Computed values

We ran r2SCAN on cubic HfN in F-43m (remark: doubtful) and found that its mean carrier speed at the Fermi energy is 7.868 10⁵ m/s. We ran PBEsol on monoclinic SrCo2GeP in Cm and found that its DOS near EF (about ±0.4 eV) is 0.684 states/eV per atom, its degree of spin polarisation around EF is 11.89 %, its largest atomic spin magnetic moment is 0.393 μB and its energy relative to the ordered I4mm structure is 0.966 meV per atom. When trigonal MgGeZn4O6 in P3 (fixed MgCdZn4O6 cell) is calculated with HSE06 (remark: doubtful: a control may not isolate what it is meant to, or may not be quite as described), the calculated bandgap is 2.2 eV. When tetragonal Pr2Zr2O5S2 in I4/mmm is calculated with PBEsol+SOC, the largest atomic spin magnetic moment is 1.857 μB and the maximum on-site orbital magnetic moment (absolute value) is 1.886 μB. When orthorhombic KBa2BiO5 in Immm is calculated with MACE-MPA-0 (machine-learned potential), the average volume per atom is 20 A^3/atom. We ran r2SCAN on tetragonal CoCu2AuIn2 in P-4m2 and found that its crystal density is 10.49 g/cm^3, its mean nearest-neighbour distance is 2.604 Å, its unit-cell parameter a is 3.874 Å, its lattice constant c is 6.458 Å and its average of the 9 shortest interatomic distances from the Cu site is 2.672 Å. When tetragonal CdPdPtGe2 in I-4m2 is calculated with r2SCAN, the crystal density is 10.10 g/cm^3, the mean nearest-neighbour distance is 2.602 Å, the unit-cell parameter a is 4.450 Å, the lattice constant c is 9.289 Å and the average of the 16 shortest interatomic distances from the Cd site is 3.293 Å. We ran PBEsol on triclinic CoAuInSb in P-1 and found that its DOS near EF (about ±0.4 eV) is 0.594 states/eV per atom and its energy relative to the ordered Pmn21 structure is 5.039 meV per atom. When orthorhombic Ni2AgCu6Sn3 in Imm2 (under 20 GPa pressure) is calculated with PET-OMAD-S (machine-learned potential), the average volume per atom is 12 A^3/atom. We ran rev-vdW-DF2 on theta-TaN in P-6m2 (+6.75% shear strain between [1-100] and [11-20]) and found that its DOS near EF (about ±0.2 eV) is 0.034 states/eV per atom, its ΔE vs. the undeformed cell is 36.16 meV per atom and its shear stress component is 16.14 GPa. We ran B3PW91 on corundum-type Ga2O3 and found that its calculated Eg (direct) is 5.079 eV. In the lab, Ga2O3 (R-3c) shows a smallest direct gap of 5.3 eV (α (corundum)). When triclinic C18H10Cl2O2S2 in P-1 (uniaxially strained by +1.5% along [100]) is calculated with r2SCAN, the directionally averaged hole effective mass (harmonic mean) is 5.072 m₀. When Ta4Al2CN in P-3m1 is calculated with PBEsol, the calculated bandgap is 0.0 eV. We ran EAM (force field) on tetragonal TiNi5Cu2 in I4/mmm (under biaxial strain of -1.6% in the (001) plane) and found that its ΔE vs. the undeformed cell is 3.448 meV per atom and its ⟨σ∥⟩ (tension positive) is -3.088 GPa. When tetragonal Ca2FePbO6 in I4/m is calculated with CHGNet 0.3.0 (machine-learned potential) (remark: not the ground state; without LO-TO splitting), the maximum zone-center phonon frequency (no LO-TO splitting) is 608 cm^-1. When Y3ScGeBiTe2 in Pm is calculated with LDA, the DOS near EF (about ±0.2 eV) is 0.331 states/eV per atom.